DFT results

* an extra Ti atom in amorphous HfO2, charge 0, mean over cells' lowest sites: HSE06 on r2SCAN geometries (remark: not checked against measurements; a learned potential made the glass; an electronic state is unsure; the glass settled further in some cells; this method may prefer other sites) incorporation energy relative to an isolated Ti atom -3.52 eV
* an extra Pt atom in amorphous Si2N2O, charge +3, Fermi level at mid-gap, mean over cells' lowest sites: PBEsol on r2SCAN geometries (remark: not checked against measurements; a learned potential made the glass; charge or spin leaves the guest in some cells; the guest binds to a flaw of the glass in some cells) solution energy referenced to bulk Pt 7.96 eV, incorporation energy relative to an isolated Pt atom 1.55 eV
* WN [Pm-3m], Sn on W's site: PBEsol on r2SCAN geometries (remark: not checked against measurements) Sn impurity formation energy, referenced to bulk Sn and bulk W 4.13 eV
* zirconium mononitride [Fm3̄m], interstitial argon (Arᵢ), kick-out geometry (lowest energy), Ar in the N site with the ejected N nearby, neighbours of Ar: 4 N, 6 Zr, host N moved off lattice positions, Ar(g) reference: PBEsol on rescaled r2SCAN geometries (remark: not checked against measurements; the small cell strains the interstitial, raising its energy) energy of solution ΔE_sol (ZPE not included) 12.42 eV, ΔE_sol (with r2SCAN ZPE correction) 12.48 eV
* MoN [Pnma], interstitial Pt: PBEsol on r2SCAN geometries (remark: not checked against measurements; the perfect host can distort, which makes this less sure; it pushes an atom of N off its site) solution energy of Pt relative to bulk Pt 7.88 eV
* Rh atom dissolved interstitially in amorphous GeS₂, q = +3 e, Fermi level in mid-gap, arithmetic mean over the global-minimum sites of the cells: DD-PBE0 on r2SCAN geometries (remark: not checked against measurements; a learned potential made the glass; the guest binds to a flaw of the glass in some cells; charge or spin leaves the guest in some cells; an electronic state is unsure; the glass settled further in some cells) incorporation energy relative to an isolated Rh atom -1.85 eV
* tungsten monocarbide [P6̄m2], vanadium incorporated on the tungsten sublattice: PBEsol on r2SCAN geometries (remark: not checked against measurements) V impurity formation energy, referenced to bulk V and bulk W 0.13 eV
* niobium(IV) carbide [Fm3̄m], interstitial palladium (Pdᵢ): DFT-r2SCAN (remark: not checked against measurements; it pushes an atom of C off its site) solution energy of Pd relative to bulk Pd 7.06 eV
* vanadium disilicide [P6₂22], bound S–vacancy pair, with the vacancy on the V site,, S coordinated by 6 Si and 1 V, vacancy formation energy included, S from H₂S releasing H₂, removed V referenced to elemental V: DFT-r2SCAN (remark: not checked against measurements) energy of solution ΔE_sol (ZPE not included) 5.29 eV, E_sol (with ZPE) 5.21 eV
* cobalt disilicide [Fm3̄m], antimony incorporated on the cobalt sublattice (Sb_Co), element-rich limits at μ_i = μ_i(pure element) or where a vacancy formation energy reaches zero, other compounds neglected: PBEsol on r2SCAN geometries (remark: not checked against measurements) Sb impurity formation energy in the Co-rich limit, referenced to bulk Sb 4.04 eV, Sb impurity formation energy in the Si-rich limit, referenced to bulk Sb 2.30 eV
* Ga atom dissolved interstitially in amorphous Ti₃₅Al₁₅N₅₀, starting positions at the largest voids, after relaxation, mean over sites: PBEsol on r2SCAN geometries (remark: not checked against measurements; a learned potential made the glass) solution energy referenced to bulk Ga 1.13 eV
* titanium mononitride [Fm3̄m], interstitial tin (Snᵢ): PBEsol on r2SCAN geometries (remark: not checked against measurements; it pushes an atom of N off its site) solution energy of Sn relative to bulk Sn 14.73 eV